{"formula": "PdCo3", "sg": "P-6m2", "xc": "PBEsol", "density of states within about 0.4 eV of the Fermi level [states/eV per atom]": 0.979, "spin polarisation near the Fermi level [%]": -60.01, "largest spin moment on one atom [μB]": 1.787}
{"formula": "KInSn", "sg": "F-43m", "case": "Pb on the In site (Pb_In), on 1 of 8 sublattice sites", "xc": "PBEsol", "lattice constant a [Å]": 7.313, "mean distance from the doped site to its 4 nearest neighbours [Å]": 3.218, "change in volume per atom [%]": 1.936}